{"formula": "the gas-phase dissociative ionization e⁻ + VHEt3 → VEt3 + H⁺ + 2 e⁻", "xc": "PBE0-D3(BJ)//ωB97X-D3(BJ)", "remark": "not checked against measurements", "thermochemical threshold energy at 0 K [eV]": 15.69}